Computed values

| Crystal | Symmetry | System | expt. | Functional | Remark | Result |
|---|---|---|---|---|---|---|
| Ge3Si13 | Pm | under biaxial strain of +1.5% in the (001) plane, other dimensions fixed | - | PBE | doubtful | mean electron mass 0.28 m_e |
| In3GaSe3S | - | free-standing 2D crystal, in-plane εxx = εyy = -2.4% | - | HSE06@PBE | - | calculated band gap 2.72 eV |
| SnGe3S2Se2 | - | free-standing 2D crystal | - | PBEsol | - | calculated band gap 1.26 eV |
| WMoO6 | P4cc | (001) biaxial strain, ε = -1.6% | - | MACE-MPA-0 (machine-learned potential) | - | energy relative to the unstrained cell 3.651 meV/atom; mean in-plane stress, positive in tension -2.619 GPa |
| SbI3 | P63 | -1.2% axial strain in the [11-20] direction | unstrained SbI3 (R-3): band gap 2.3 eV | HSE06@PBE | - | calculated smallest direct gap 2.558 eV |
| V3Se4 | C2/m | antiferromagnetic order between adjacent (010) planes | - | vdW-DF-cx | - | density of states within about 0.4 eV of the Fermi level 0.575 states/eV per atom; largest spin moment on one atom 1.827 μB |
| BaCaPI | Pmm2 | - | - | r²SCAN | - | energy of formation -1.37 eV/atom |
| GeS | - | free-standing 2D crystal, in-plane εxx = εyy = +1.5% | - | RPBE | - | calculated smallest direct gap 2.198 eV |